Computed values

formula	symmetry	case	method	remark	result
clean anatase TiO2(001)	-	etch step *TiBr3 + HBr(g) → *TiBr3-Br + H (on 1 O), where Br is shared with Ti (HBr splitting its H-Br bond; once the site has reacted with 3 HBr), 1.28 nm² cell	HSE06-D3(BJ)//r²SCAN+rVV10	not checked against measurements; a higher saddle may lie on the way; the product isn't quite the equation's; the saddle covers only a later part of the step; the saddle covers only part of the step; the surface is metastable, as it has a lower form	reverse barrier (from an intermediate) 1.19 eV
vitreous La2O3	-	reaction La-O + HBr → La-Br + H-O of one molecule with one La-O bond, at one 2.53 Å bond picked for a low transition state, with the attacked La bonded to 6 O, and the leaving O to 4 La at angles of 98°, 106° and 139° to the bond	PBE0-D3(BJ) on r²SCAN+rVV10 geometries	a learned potential made the glass; the molecule falls apart with no barrier; the attacked bond doesn't fully break	calculated gap of the cell at Γ (in the product) 5.70 eV
diffusion of the pair of substitutional P and a vacancy on Ru sites along the Σ7 (321)[-111] symmetric tilt grain boundary in CsCl-type RuAl	-	-	r2SCAN meta-GGA	not checked against measurements; the defect's lowest form includes an antisite, and might come apart; a path might leave an antisite behind	migration barrier (along [-111]) 2.99 eV; migration barrier (along [1-45]) 2.99 eV; migration barrier in the easiest direction minus the bulk's 0.53 eV; migration barrier in the easiest direction minus the bulk's, plus the segregation energy -2.24 eV
wurtzite AlN	P63mc	Cr on Al's site, charge +2, spin 1/2, about Cs symmetry	HSE06 hybrid DFT	-	net spin on all the Al atoms 0.04 electrons; net spin on all the Cr atoms 1.09 electrons; net spin on all the N atoms -0.12 electrons
Si(110), with one H on each top Si atom	-	etch step (*Si)(*SiH)SiBr2 + HBr(g) → (*SiH)SiBr3 + *SiH (HBr breaking the Si-Si back bond; once the site has reacted with 1 HBr), 1.25 nm² cell	HSE06-D3(BJ)//r²SCAN+rVV10 with a ωB97M-V cluster correction	r2SCAN+rVV10 missed its lab check on barriers; a lower path may exist	activation barrier (from the adsorbed state) 2.04 eV; transition-state energy (relative to the separated reactants) 1.79 eV; reverse barrier 3.97 eV
aqueous ligand-exchange step [Ge(OH)5]⁻ + C2H4O3 = [Ge(C2H2O3)(OH)3]⁻ + 2 H2O	-	ligand, in any protonation state: glycolate	DLPNO-CCSD(T)/CBS//B3LYP-D4 plus ωB97M-V/SMD solvation with no outer waters	not checked against measurements, and ωB97M-V/SMD's mean absolute error on binding constants is 9.3 log units	log10 of the equilibrium constant at 25 °C 12.2
amorphous In-Ga oxide (In:Ga = 1:1)	-	O atom (bonded to 4 In; 3.23 Å from the defect) at an O vacancy with one H 2.1 Å away (charge -1; as H on metal; the missing O was bonded to 2 In and 1 Ga; the metals nearest to the vacant site are Ga at 1.6 Å, In at 2.0 Å, In at 2.2 Å, In at 3.7 Å and Ga at 3.7 Å)	r2SCAN meta-GGA	such values missed their lab check; a learned potential made the glass; it may ionize in a larger cell; metals trap two of the electrons, and in HSE06 such forms are almost never as stable as charge +1	quadrupole coupling C_Q of ¹⁷O -1.71 MHz; field-gradient asymmetry η 0.49
SiC (carborundum)	P6_3mc	cleavage fracture on (10-14) planes, 4H polytype, cut between atomic planes 0.16 Å apart, with Si outermost on one side and C on the other	PBEsol on rescaled r²SCAN geometries	not checked against measurements; may be of another magnetic state	peak traction (in rigid separation, estimated at r2SCAN's peak opening) 71.3 GPa
WF6 on the fluorinated MgO(111) surface (bridging F, 13.1 per nm²)	-	coverage 1.09 per nm², intact	r²SCAN+rVV10	-	net Bader charge on the adsorbate -0.01 e; vacuum level shift on adsorption -0.02 eV
BCl3 adsorbate on the clean (100) surface of nickel	-	coverage 1.04 per nm², reacted: split into BCl (on Ni) and 2 × Cl (on Ni), 2 B-Cl bonds opened	r²SCAN+rVV10	this method missed its lab check; other products may be lower	reactive adsorption energy from the gas (negative if exothermic) -4.49 eV
gas-phase dissociative ionization e⁻ + CrCp(CO)2(NO) → CrCp(CO)2 + NO⁺ + 2 e⁻	-	-	PBE0-D3(BJ)//ωB97X-D3(BJ)	not checked against measurements; the double hybrid and the other functionals disagree	thermochemical threshold energy at 0 K 12.02 eV
gallium zinc oxide (amorphous, 1 Ga per 2 Zn)	-	O atom (bonded to 1 Ga and 2 Zn at 1.80 to 1.96 Å), defect-free, quenched sample 3	r²SCAN with semicore states	such values missed their lab check; a learned potential made the glass	quadrupole coupling C_Q of ¹⁷O 4.75 MHz
ordered Hf0.5Zr0.5O2	Pc	N substituting for O paired with Al substituting for Hf, polar orthorhombic phase, Hf and Zr in alternate (001) planes, charge -1, spin 1/2, on the O site with 2 Hf and 1 Zr at a mean 2.11 Å, about C1 symmetry, nucleus: Zr with 6 O at 2.01 to 2.34 Å and 1 N at 2.25 Å, 2.25 Å from the atom with the most spin	HSE06 hybrid DFT	this charge is never the stable one; the isotropic part is numerically unsure by about 3 MHz; the isotropic part lacks core polarization	isotropic ⁹¹Zr hyperfine coupling a 8.93 MHz
NbH2F3 + SiH4 → NbH3F2 + SiH3F (gas-phase ligand exchange)	-	-	ωB97X-D3(BJ)	-	reaction entropy at 298 K and 1 bar 13.3 J/(mol K); zero-point contribution to the reaction enthalpy 0.7 kJ/mol
interstitial O in amorphous In-Ga-Zn-O with an In:Ga:Zn atomic ratio of 2:1:2	-	mean over 3 sites with 1 In + 1 Ga + 2 Zn around the defect's anion, Fermi level at the conduction band minimum, against ½O2	HSE06 hybrid DFT	a learned potential made the glass; not checked against measurements, and a related check on crystals missed	formation energy (charge -2) -0.73 eV
fluorinated bixbyite Y2O3(111) with 3.1 F/nm²	-	reaction Y(NMe2)3* → Y vacancy + Y(NMe2)3(g) at a top Y atom (originally bonded to 3 O and 3 F), 1.94 nm² cell	ωB97M-V//r²SCAN+rVV10	not checked against measurements; a state may be metastable	desorption energy of the etch product 7.10 eV
layered hexagonal GaN alloyed with Li and Ti (8.33% and 16.7% of the cation sublattice, respectively), flat layers imposed	-	stress-free, one quasi-random Ga36Ti8Li4N48 cell	DFT (PBEsol)	not checked against measurements	energy relative to the wurtzite phase 264.4 meV per formula unit
solid Mg(C5Me5)(C2H12B2N)(thf) (C2H12B2N has SMILES [BH3-][N+]([BH3-])(C)C)	-	molecular crystal, space group P21/c, 4 formula units per primitive cell	r²SCAN-D4//rev-vdW-DF2	the same calculation in rev-vdW-DF2 missed its lab check on differences between like compounds; melting and decomposition are ignored; this method overstates metal-organics' vapor pressures, on average over tenfold	log10 of the vapor pressure in Pa (25 °C) -2.2; log10 of the vapor pressure in Pa (125 °C) 2.8; log10 of the vapor pressure in Pa (175 °C) 4.4; log10 of the vapor pressure in Pa (225 °C) 5.7; sublimation temperature at a vapor pressure of 1 Torr 381 K
NH2/NH-terminated β-Si3N4(0001) (6.0 NH2 nm⁻², 6.0 NH nm⁻²)	-	band of the scissor of NH2 bonded to Si (4 modes per cell) at the reacting site after the step N-H* + HfI4 → N-HfI3* + HI, 1.5 nm² cell	rev-vdW-DF2	not checked against measurements; the product may have lower forms	infrared intensity (per cell, field normal to the surface) 63 km/mol
amorphous Ga-Zn oxide (Ga:Zn = 1:5)	-	O atom (bonded to 1 Ga and 3 Zn; 3.64 Å from the defect) at interstitial H (charge +1; as a hydroxyl; nearest metals Zn at 2.5 Å, Zn at 2.5 Å, Zn at 2.6 Å, Zn at 2.8 Å and Zn at 2.9 Å)	r2SCAN meta-GGA	such values missed their lab check; a learned potential made the glass; includes a lasting rearrangement of the glass; the sign means little, as η is near 1	quadrupole coupling C_Q of ¹⁷O 3.35 MHz; field-gradient asymmetry η 0.94
one Cl atom replacing one O atom in amorphous In-Zn oxide (In:Zn atomic ratio 1:2)	-	at an O site originally bonded to Zn at 1.95 Å, Zn at 2.03 Å, In at 2.12 Å, In at 2.51 Å	HISS	a learned potential made the glass; not checked against measurements; one site in one model	Fermi level, counted upwards from the conduction band minimum, at which the ion takes two electrons and parts into a neutral O vacancy and a distant ion (charge +1) 0.52 eV
vitreous La2Si2O7	-	reaction Si-O + NH3 → Si-NH2 + H-O of one molecule with one Si-O bond, at one 1.63 Å bond picked for a low transition state, with the attacked Si bonded to 4 O, and the leaving O to 1 Si and 2 La at angles of 100° and 130° to the bond, at the transition state	r²SCAN+rVV10	a learned potential made the glass; other bonds change too; the highest of 3 saddles	Bader charge of the attacked Si 3.22 e; Bader charge of the leaving O -1.42 e; Bader charge of the molecule's N -1.39 e; Bader charge of the transferred H 0.63 e
single Mo atom adsorbed on the Au(111) surface at a biaxial tensile strain of 3%	-	-	transition-state theory on PBEsol with r²SCAN+rVV10's prefactor	not checked against measurements; the adatom is only metastable, as it can enter the surface; the adatom is metastable, as it's lower once it enters or rearranges the surface; functionals disagree on its spin; the prefactor is assumed, and may be tenfold off	rate per path of exchange with a surface atom (25 °C) 7.1e+08 s⁻¹; rate per path of exchange with a surface atom (100 °C) 3.6e+09 s⁻¹; rate per path of exchange with a surface atom (250 °C) 2.3e+10 s⁻¹; rate per path of exchange with a surface atom (400 °C) 6.5e+10 s⁻¹
Si0.5Ge0.5(100) with each Si–Ge dimer capped by OH at Si and H at Ge, alternating sides along the row	-	etch step (*Ge)(*GeH)(*Si)Si(OH) + HBr(g) → (*Ge)(*Si)SiBr(OH) + *GeH2 (HBr breaking the Si-Ge dimer bond), at the Si that starts bonded to O at 1.66, Si at 2.36, Ge at 2.40 and Ge at 2.46 Å, whose 2.46 Å bond breaks, 1.22 nm² cell	r²SCAN+rVV10	not checked against measurements; one random arrangement of the alloy	adsorption energy before reaction (negative if bound) -0.45 eV; reaction energy (from the separated reactants to the product) -1.11 eV
aqueous cleavage of the Si-N bond of Si(OSiH3)(NH2)2-NHSiH3 (a cluster model of silicon oxynitride) by HO2⁻ (keeping its O-O bond)	-	3 further explicit waters, etchant at 1 mol/L, associative path	LC-ωPBE-D3(BJ)/SMD//B3LYP-D4	this method missed its lab check; the change with temperature is unreliable; ωB97M-V's Si-N barriers are far below those from measured etch rates	log10 of the Eyring rate per bond in s⁻¹ (80 °C, 1 mol/L of etchant) 3.6
amorphous In-Ga-Zn-O (In:Ga:Zn = 1:3:6)	-	defect-free	r2SCAN meta-GGA	such values missed their lab check, which had only other elements; a learned potential made the glass	mean size of the quadrupole coupling C_Q of ¹¹⁵In (mean over 8 quenched samples) 207 MHz; mean size of the quadrupole coupling C_Q of ¹¹⁵In (lowest of 8 quenched samples) 178 MHz; mean size of the quadrupole coupling C_Q of ¹¹⁵In (highest of 8 quenched samples) 263 MHz; scatter (1σ) of the mean size of the quadrupole coupling C_Q of ¹¹⁵In (over 8 quenched samples) 31 MHz
polar orthorhombic (Pca21) Hf0.25Zr0.75O2 with Gd on 6.25% of the cation sites and compensating vacancies on 1.56% of the O sites	-	stress-free, one quasi-random Zr23Hf7Gd2O63 cell, lowest unconstrained path found for polarization reversal in 32 formula units	r2SCAN meta-GGA	not checked against measurements	switching barrier 32.4 meV per formula unit
zinc-blende AlP	F-43m	interstitial K, in the growth that favours it most, with chemical potentials relative to the elements of -0.47 eV for K	r²SCAN with HSE06 band edges + a hydrogenic model with r²SCAN's band mass	a lower state may be missing; not checked against measurements	formation energy with Fermi level at valence band top (charge 0) 4.93 eV
bare α-Al2O3(0001)	-	reaction Ta(NMe2)5 → Ta(NMe2)4* + NMe2* (dissociative adsorption), 1.37 nm² cell	HSE06-D3(BJ)//r²SCAN+rVV10	not checked against measurements	adsorption energy before reaction (negative if bound) -3.08 eV; reaction energy (from the separated reactants to the product) -4.50 eV; reaction energy (from the separated reactants to the product, at the best site found) -4.71 eV
H2O adsorbed on Al/Rh-terminated RhAl(110) precovered with 6.9 Al(CH3) per nm²	-	1.01 nm² cell	rev-vdW-DF2	this method missed its lab check on clean surfaces; it binds differently on the clean surface	change in adsorption energy from the clean surface (positive if weaker) 0.38 eV
aqueous Si-O scission with HF as the etching species (Si(OH)2F-OSi(OH)3 cluster for SiO2)	-	4 further explicit waters, etchant at 1 mol/L, an alternative to the lowest path found, associative path	ωB97M-V/SMD//B3LYP-D4	this method missed its lab check	Gibbs energy barrier at 25 °C (largest rise from the reactants or any minimum reached first) 40.2 kJ/mol
amorphous In-Ga-Zn-O (In:Ga:Zn = 2:1:3)	-	O atom (bonded to 1 In and 2 Zn; 3.11 Å from the defect) at interstitial H (charge -1; as H on metal; nearest metals Zn at 1.7 Å, Zn at 1.8 Å, Zn at 1.9 Å, Ga at 3.5 Å and In at 3.5 Å)	LAK on r²SCAN geometries	such values missed their lab check; a learned potential made the glass; usually not the lowest form at this charge; includes a lasting rearrangement of the glass	quadrupole coupling C_Q of ¹⁷O 4.01 MHz